Formula & Space group & Method & Remark & Direct absorption edge (α = 1 μm⁻¹) [eV] & Calculated onset–gap separation (E_onset − E_gap) [eV] & Direct absorption edge (α = 10 μm⁻¹) [eV] & Optical absorption coefficient for vertical transitions at a wavelength of 589 nm [per μm] & Limiting efficiency of a 0.5-micrometre-thick solar cell based on the direct absorption spectrum [%] \\
\hline
tetrachlorogermane & P2₁/c & r2SCAN+rVV10 shifted to the HSE06 gap & - & 5.77 & 0.15 & 5.89 & 0.00 & 0.0 \\
Rb₂MnFeH₆ & P-3m1 & r2SCAN shifted to the HSE06 gap & - & 3.16 & 0.19 & 3.42 & 0.00 & 2.9 \\
Y₂TiMoO₈ & I-4 & r2SCAN shifted to the HSE06 gap & - & 3.91 & 0.10 & 4.12 & 0.00 & 0.1 \\
Ba₂GeF₈ & C2/m & r2SCAN shifted to the HSE06 gap & - & 8.78 & 0.29 & 9.45 & 0.00 & 0.0 \\
manganomanganic oxide & I4₁/a & r2SCAN+U shifted to the HSE06 gap & - & 2.99 & 0.12 & 3.17 & 0.00 & 4.5 \\
UTiO5 & C2/c & r2SCAN shifted to the HSE06 gap+SOC & - & 3.27 & 0.14 & 3.46 & 0.00 & 2.5 \\
BaHgSnS₄ & Pnn2 & r2SCAN+rVV10 shifted to the HSE06 gap & - & 3.34 & 0.36 & 3.59 & 0.00 & 2.0 \\
C₁₅H₁₈FeLiN & P-1 & r2SCAN+rVV10 shifted to the HSE06 gap & - & 4.72 & 0.03 & 6.15 & 0.00 & 0.0 \\
KTl₂V₃F₁₂ & R-3m & r2SCAN+U shifted to the HSE06 gap & - & 3.47 & 0.35 & 6.99 & 0.00 & 1.1 \\
DyHCl₂ & P6₃/mmc & r2SCAN+rVV10 shifted to the HSE06 gap & 4f levels left out & 5.45 & 0.06 & 5.57 & 0.00 & 0.0 \\
K₂Ag₂GeBr₆ & C2/m & r2SCAN+rVV10 shifted to the HSE06 gap & - & 2.80 & 0.11 & 3.30 & 0.00 & 6.5 \\
KNa2TlF6 & R3 & r2SCAN shifted to the HSE06 gap & - & 5.85 & 0.39 & 6.23 & 0.00 & 0.0 \\
Rb₂K₃InI₆ & C2/m & r2SCAN+rVV10 shifted to the HSE06 gap & - & 3.79 & 0.03 & 4.23 & 0.00 & 0.3 \\
Gd₃NbO₇ & P-1 & r2SCAN shifted to the HSE06 gap & - & 4.73 & 0.42 & 5.08 & 0.00 & 0.0 \\
PbB₅O₇F₃ & Cmc2₁ & r2SCAN shifted to the HSE06 gap & - & 7.37 & 0.19 & 7.39 & 0.00 & 0.0 \\
BaMgTiF₇ & P2₁/c & r2SCAN+U shifted to the HSE06 gap & - & 7.27 & 3.87 & 8.09 & 0.00 & 0.1 \\
Sr₃P₂O₂S₆ & P-3m1 & r2SCAN shifted to the HSE06 gap & - & 3.73 & 0.91 & 5.03 & 0.00 & 0.5 \\
wurtzite magnesium selenide & - & r2SCAN+rVV10 shifted to the HSE06 gap & - & 3.75 & 0.06 & 4.87 & 0.00 & 0.4 \\
Li2PaF7 & C2/c & r2SCAN shifted to the HSE06 gap+SOC & - & 6.11 & 0.00 & 6.30 & 0.00 & 0.0 \\
Rb₄Ce₃YS₈ & R-3m & r2SCAN+rVV10 shifted to the HSE06 gap & - & 3.07 & 0.12 & 5.41 & 0.00 & 3.5 \\
Ca4Ta2O9 & Pbcn & r2SCAN shifted to the HSE06 gap & - & 6.40 & 0.13 & 6.56 & 0.00 & 0.0 \\
Rb₂NpO₄ & I4/mmm & r2SCAN shifted to the HSE06 gap & - & 4.31 & 0.84 & 4.38 & 0.00 & 0.0 \\
LiAsF6·3H2O & P63mc & r2SCAN+rVV10 shifted to the HSE06 gap & - & 6.53 & 0.27 & 8.92 & 0.00 & 0.0 \\
Rb₃AsBr₆ & P2₁/c & r2SCAN+rVV10 shifted to the HSE06 gap & - & 3.94 & 0.07 & 4.01 & 0.00 & 0.1 \\